Q: What does r²SCAN give for a free-standing (110) slab, 1.75 nm thick, of HfN (space group Fm-3m) (11-atomic-layer-thick film) (remark: this method missed its lab check on elements' work functions; magnetic here, unlike the bulk, perhaps spuriously)?
A: The work function is 3.83 eV.

Q: What does HISS give for an O vacancy with 2 H atoms added near the interface between amorphous HfO2 and monolayer WS2 (1.1 Å into the a-HfO2 from interface 1) (remark: one site in one model; the defect moves or rebonds away from this site; a lower structure may be missing; the passivant doesn't stay bonded at the defect; not checked against measurements)?
A: The binding energy (positive if bound) relative to 2 free H atoms (Fermi level at the VBM of monolayer WS2) is 7.92 eV and the binding energy (positive if bound) relative to 2 free H atoms (Fermi level at mid-gap of monolayer WS2) is 5.77 eV.

Task: estimate the RPBE ΔSCF on r²SCAN+rVV10 geometries result for a C atom (bonded to N and 3 C) of intact adsorbed tBuNH2 on bare Pnma-NiSi(010) (shortest cell edge along b) (surface coverage 0.89 nm⁻²) (remark: its lab check passed, but had no case like this; the thin slab distorts; the surface is metastable, as it has a lower form; the hole is probably overscreened in this small cell).
Answer: BE(C 1s) relative to the Fermi edge with single-line experimental calibration 287.01 eV

Task: estimate the ωB97X-D3(BJ) result for the ligand-exchange TS, MoI4 + SiH3N(CH3)2 → Mo(N(CH3)2)I3 + SiH3I, in the gas phase (triplet pathway).
Answer: r(Mo–I) for the bond being broken 2.81 angstrom, Mayer bond index of the breaking Mo···I bond 0.61, r(Si–N) for the bond being broken 2.25 angstrom, Mayer bond index of the breaking Si···N bond 0.35, distance between the Mo and N atoms of the bond being made 2.02 angstrom and Mayer bond order of the forming Mo-N bond 0.76

Q: What does r²SCAN give for an O atom (neighbours Zn at 1.93 Å (which has 4 O), Zn at 1.95 Å (4 O), Zn at 2.17 Å (4 O), In at 2.20 Å (5 O); 2.61 Å from the defect) at an O vacancy (charge +2; the missing O was bonded to 1 In and 3 Zn; nearest metals In at 1.9 Å, Zn at 2.2 Å, Zn at 2.6 Å, Zn at 3.0 Å and Zn at 3.3 Å) in amorphous ternary oxide containing indium and zinc in a mole ratio of 1 to 1 (remark: such values missed their lab check; a learned potential made the glass; includes a lasting rearrangement of the glass)?
A: The C_Q (e²qQ/h) of ¹⁷O is -3.55 MHz and the quadrupolar asymmetry is 0.45.

Task: estimate the r²SCAN on r²SCAN+rVV10 geometries result for intact adsorbed TiI4 on (111)-oriented CoSi2 with a bare surface ending in the atomic planes Si, Co, Si (surface coverage 0.91 nm⁻²) (remark: partly dissociated, with a bond stretched by over 18%; at best metastable, as a reacted form is lower).
Answer: work function of the adsorbate-covered surface 4.85 eV

Q: What does rev-vdW-DF2 give for an ordered monolayer of the phosphonic acid C4H11O3P (R-PO(OH)2 → RPO3H* + H*, R = butyl, H* on a surface anion) on bare rutile SnO2(110) (2.33 molecules/nm², 1 per cell) (remark: this kind of calculation missed its lab check; sensitive to the slab's thickness; protons moved, so the layer isn't quite the equation's product)?
A: The monolayer thickness (top atom of the uncoated surface to top atom of the molecules, excluding H) is 3.3 angstrom.

Q: What does r²SCAN ΔSCF on r²SCAN+rVV10 geometries give for a surface In atom (bonded to 5 O, and to O of the adsorbate; 0.9 Å below the adsorbate-free surface's top heavy atom) beside intact adsorbed MeOH on clean In2O3(111) (bixbyite, space group Ia-3) (surface coverage 0.56 nm⁻²)?
A: The In 3d5/2 binding energy shift relative to the substrate peak is -0.10 eV, the initial-state component of the In 3d5/2 binding energy shift with respect to the substrate line is -0.25 eV and the final-state contribution to the In 3d5/2 core-level shift relative to the substrate peak is 0.15 eV.

Task: estimate the BEEF-vdW + harmonic transition-state theory on rescaled rev-vdW-DF2 geometries and vibrations result for surfaceward diffusion of C at C49-TiSi2(021) (Si termination) (axes a < c < b, 1.2 C atoms/nm², from its most stable site up to 2.37 Å deep to that on the surface) (remark: not checked against measurements; the real surface would probably be partly covered by its own adatoms).
Answer: decadic logarithm of the 200 °C rate coefficient in s⁻¹ 6.6, decadic logarithm of the 300 °C rate coefficient in s⁻¹ 7.7 and decadic logarithm of the 400 °C rate coefficient in s⁻¹ 8.6

Task: estimate the r²SCAN with a full core hole result for an O atom (of a hydroxyl; neighbours Ga at 1.99 Å (which has 6 O), In at 2.21 Å (5 O), In at 2.51 Å (6 O); H at 0.982 Å; 0.98 Å from the defect) at interstitial H (charge +1; as a hydroxyl; nearest metals Ga at 2.4 Å, In at 2.6 Å, In at 2.7 Å, Zn at 2.8 Å and In at 3.0 Å) in amorphous oxide with a metal composition of In:Ga:Zn = 3:1:1 (broadening of 1 eV, energy axis shifted so the ZnO peak matches experiment) (remark: not checked against measurements; a learned potential made the glass).
Answer: O K-edge absorption cross section at the 1st of 2 peaks 1.29 Mb and σ_peak (O K-edge, 2nd of 2 peaks) 0.98 Mb

Q: What does rev-vdW-DF2 give for an ordered monolayer of the phosphonic acid C12H11O3P (R-PO(OH)2 → RPO3H* + H*, R = biphenyl-4-yl, H* on a surface anion) on uncovered (10-10) surface of hexagonal wurtzite-type ZnO (remark: not checked against measurements; a small difference, which magnifies errors; at one density or more, protons moved, so the layer isn't quite the equation's product)?
A: The incremental reaction energy per added molecule (2.39 → 2.98 nm⁻², negative if exothermic) is -3.8 eV and the incremental reaction energy per added molecule (2.98 → 3.98 nm⁻², negative if exothermic) is -2.9 eV.

Task: estimate the r²SCAN result for Na_i at the C core of the Lomer edge dislocation in SiC (space group F-43m) (Burgers vector 1/2⟨110⟩, line along ⟨110⟩, glide plane (001), core structure: 5/7 ring, one defect per 12.3 Å of line) (remark: the crystal between the cell's cores is strongly sheared).
Answer: shortest interatomic distance to Na at the core in charge state +1 2.22 angstrom, Löwdin Q(Na), core site, charge state +1 0.80 e, lowest-energy site to core center distance (q = +1) 0.9 angstrom and excess Voronoi cell volume in the defect-free core at its preferred segregation site (charge state +1) 1.1 %